DFT results

monoclinic RaWF6 in C2/m, monoclinic was studied in r2SCAN+U, where its mean Bader charge on radium atoms equals 1.82 e, its mean Bader charge on tungsten atoms equals 2.74 e and its mean Bader charge on fluorine atoms equals -0.76 e.
Within r2SCAN meta-GGA, orthorhombic Ti8MoSb2 in Immm, orthorhombic is found to have a mean Bader charge on titanium atoms of 0.75 e, a mean Bader charge on molybdenum atoms of -2.18 e and a mean Bader charge on antimony atoms of -1.89 e.
monoclinic Ca2W2N5 in C2/m, monoclinic was studied in r2SCAN meta-GGA, where its mean Bader charge on calcium atoms equals 1.52 e, its mean Bader charge on tungsten atoms equals 2.35 e and its mean Bader charge on nitrogen atoms equals -1.55 e.
Within r2SCAN+rVV10, TlPaCl6 in R-3 is found to have a mean Bader charge on thallium atoms of 0.81 e, a mean Bader charge on protactinium atoms of 2.67 e and a mean Bader charge on chlorine atoms of -0.58 e.
Within r2SCAN+rVV10, triclinic C14H14FNO2 in P-1, triclinic is found to have a mean Bader charge on carbon atoms of 0.28 e, a mean Bader charge on hydrogen atoms of 0.04 e, a mean Bader charge on oxygen atoms of -1.23 e, a mean Bader charge on nitrogen atoms of -1.32 e and a mean Bader charge on fluorine atoms of -0.69 e.
Within r2SCAN meta-GGA, Ru4AgGa5 in P4/mmm is found to have a mean Bader charge on ruthenium atoms of -0.59 e, a mean Bader charge on silver atoms of -0.23 e and a mean Bader charge on gallium atoms of 0.52 e.
Within r2SCAN meta-GGA, orthorhombic V12Rh3Si in Pmmm, orthorhombic is found to have a mean Bader charge on vanadium atoms of 0.63 e, a mean Bader charge on rhodium atoms of -2.01 e and a mean Bader charge on silicon atoms of -1.50 e.
Within r2SCAN meta-GGA, rhombohedral LaNi2Ir in R-3m, rhombohedral is found to have a mean Bader charge on lanthanum atoms of 1.57 e, a mean Bader charge on nickel atoms of -0.27 e and a mean Bader charge on iridium atoms of -1.03 e.
orthorhombic NiScAlO4 in Imma, orthorhombic was studied in r2SCAN+U, where its mean Bader charge on nickel atoms equals 1.30 e, its mean Bader charge on scandium atoms equals 2.09 e, its mean Bader charge on aluminum atoms equals 2.56 e and its mean Bader charge on oxygen atoms equals -1.49 e.
Within r2SCAN+rVV10, orthorhombic Tl2AgVSe4 in Fddd, orthorhombic is found to have a mean Bader charge on thallium atoms of 0.60 e, a mean Bader charge on silver atoms of 0.25 e, a mean Bader charge on vanadium atoms of 1.40 e and a mean Bader charge on selenium atoms of -0.72 e.
Within r2SCAN+rVV10, Ca2PbCdCl8 in P2/m is found to have a mean Bader charge on calcium atoms of 1.61 e, a mean Bader charge on lead atoms of 1.36 e, a mean Bader charge on cadmium atoms of 1.26 e and a mean Bader charge on chlorine atoms of -0.73 e.
orthorhombic Y2In3Al3 in Pmmm, orthorhombic was studied in r2SCAN meta-GGA, where its mean Bader charge on yttrium atoms equals 1.38 e, its mean Bader charge on indium atoms equals -0.64 e and its mean Bader charge on aluminum atoms equals -0.28 e.
Mn2MoSe4 in P1 was studied in r2SCAN meta-GGA, where its mean Bader charge on manganese atoms equals 0.97 e, its mean Bader charge on molybdenum atoms equals 0.89 e and its mean Bader charge on selenium atoms equals -0.71 e.
Cs2TiGe3O9 in P63/m was studied in r2SCAN meta-GGA, where its mean Bader charge on cesium atoms equals 0.89 e, its mean Bader charge on titanium atoms equals 2.45 e, its mean Bader charge on germanium atoms equals 2.48 e and its mean Bader charge on oxygen atoms equals -1.29 e.
Within r2SCAN meta-GGA, cubic V6InGe in Pm-3, cubic is found to have a mean Bader charge on vanadium atoms of 0.43 e, a mean Bader charge on indium atoms of -1.16 e and a mean Bader charge on germanium atoms of -1.40 e.
Within r2SCAN meta-GGA, monoclinic CuInZrSe3 in P21/m, monoclinic is found to have a mean Bader charge on copper atoms of 0.32 e, a mean Bader charge on indium atoms of 0.69 e, a mean Bader charge on zirconium atoms of 1.99 e and a mean Bader charge on selenium atoms of -1.00 e.
tetragonal Ca2ScPt7As3 in I-4m2, tetragonal was studied in r2SCAN meta-GGA, where its mean Bader charge on calcium atoms equals 1.46 e, its mean Bader charge on scandium atoms equals 1.75 e, its mean Bader charge on platinum atoms equals -0.64 e and its mean Bader charge on arsenic atoms equals -0.06 e.
Within r2SCAN meta-GGA, Y3Ni2Sn2 in Immm is found to have a mean Bader charge on yttrium atoms of 1.64 e, a mean Bader charge on nickel atoms of -0.97 e and a mean Bader charge on tin atoms of -1.49 e.
Within r2SCAN+rVV10, monoclinic La4Bi2SbN2 in C2/m, monoclinic is found to have a mean Bader charge on lanthanum atoms of 1.66 e, a mean Bader charge on bismuth atoms of -1.15 e, a mean Bader charge on antimony atoms of -0.98 e and a mean Bader charge on nitrogen atoms of -1.68 e.
hexagonal CaRh2Al9 in P6/mmm, hexagonal was studied in r2SCAN meta-GGA, where its mean Bader charge on calcium atoms equals 1.42 e, its mean Bader charge on rhodium atoms equals -5.22 e and its mean Bader charge on aluminum atoms equals 1.00 e.
tetragonal PdPuOTe2 in P4/nmm, tetragonal was studied in r2SCAN meta-GGA, where its mean Bader charge on palladium atoms equals -0.11 e, its mean Bader charge on plutonium atoms equals 2.02 e, its mean Bader charge on oxygen atoms equals -1.29 e and its mean Bader charge on tellurium atoms equals -0.31 e.
hexagonal NbPtCu in P-6m2, hexagonal was studied in r2SCAN meta-GGA, where its mean Bader charge on niobium atoms equals 1.26 e, its mean Bader charge on platinum atoms equals -1.13 e and its mean Bader charge on copper atoms equals -0.13 e.
triclinic PbV(OH)2F3 in P-1, triclinic was studied in r2SCAN+U+rVV10, where its mean Bader charge on lead atoms equals 1.57 e, its mean Bader charge on vanadium atoms equals 2.04 e, its mean Bader charge on oxygen atoms equals -1.29 e, its mean Bader charge on hydrogen atoms equals 0.65 e and its mean Bader charge on fluorine atoms equals -0.78 e.
Within r2SCAN meta-GGA, ZrCu2Al2 in P4/nmm is found to have a mean Bader charge on zirconium atoms of 1.54 e, a mean Bader charge on copper atoms of -2.11 e and a mean Bader charge on aluminum atoms of 1.34 e.
Within r2SCAN meta-GGA, monoclinic RaIn2F8 in C2/m, monoclinic is found to have a mean Bader charge on radium atoms of 1.79 e, a mean Bader charge on indium atoms of 2.23 e and a mean Bader charge on fluorine atoms of -0.78 e.
monoclinic La4Ir4Ge3 in C2/c, monoclinic was studied in r2SCAN meta-GGA, where its mean Bader charge on lanthanum atoms equals 1.46 e, its mean Bader charge on iridium atoms equals -1.32 e and its mean Bader charge on germanium atoms equals -0.19 e.
Within r2SCAN meta-GGA, tetragonal Sm2Pt6P3 in I41/amd, tetragonal is found to have a mean Bader charge on samarium atoms of 1.76 e, a mean Bader charge on platinum atoms of -0.54 e and a mean Bader charge on phosphorus atoms of -0.09 e.
Within r2SCAN meta-GGA, NbAg4Zn5 in P4/mmm is found to have a mean Bader charge on niobium atoms of 0.58 e, a mean Bader charge on silver atoms of -0.27 e and a mean Bader charge on zinc atoms of 0.10 e.
Within r2SCAN+rVV10, monoclinic MoTe2 (molybdenum ditelluride) in C2/m, monoclinic is found to have a mean Bader charge on molybdenum atoms of 0.65 e and a mean Bader charge on tellurium atoms of -0.32 e.
Within r2SCAN+rVV10, triclinic C26H14Cl2N2O4 in P-1, triclinic is found to have a mean Bader charge on carbon atoms of 0.22 e, a mean Bader charge on hydrogen atoms of 0.18 e, a mean Bader charge on oxygen atoms of -1.21 e, a mean Bader charge on nitrogen atoms of -1.38 e and a mean Bader charge on chlorine atoms of -0.26 e.
tetragonal Hf5TiRu4 in P4/mmm, tetragonal was studied in r2SCAN meta-GGA, where its mean Bader charge on hafnium atoms equals 1.26 e, its mean Bader charge on titanium atoms equals 0.26 e and its mean Bader charge on ruthenium atoms equals -1.64 e.
trigonal TlBaIO6 in P-31c, trigonal was studied in r2SCAN meta-GGA, where its mean Bader charge on thallium atoms equals 1.68 e, its mean Bader charge on barium atoms equals 1.72 e, its mean Bader charge on iodine atoms equals 3.60 e and its mean Bader charge on oxygen atoms equals -1.17 e.